otherwise H-covered 4H-SiC(000-1) with bilayer steps, reaction SiH2Cl* + H* → SiH2* + HCl(g) (elimination from an adsorbed fragment; the group's Cl leaves with the other site's H, and its Si atom bonds to that site) at an atom of a step's edge and a top atom bonded to it (Si-SiH2Cl and C-H), 2.62 nm² cell / ωB97M-V//r²SCAN+rVV10 with a CCSD(T) cluster correction (remark: not checked against measurements) / activation barrier: 3.09 eV / reverse barrier (from the adsorbed products): 0.29 eV / overall barrier (largest rise from any state to a later one, desorption included): 3.09 eV
Ge(110), with one H on each top Ge atom, etch step (*Ge)(*GeH)2Ge• + ClF3(g) → (*Ge)(*GeH)2GeF + ClF2(g) (the dangling bond taking F from ClF3), 1.36 nm² cell / r²SCAN+rVV10 (remark: this method missed its lab check on barriers; no saddle was found; semilocal DFT tends to lower or remove radicals' barriers) / activation barrier (from the start of the path): 0.00 eV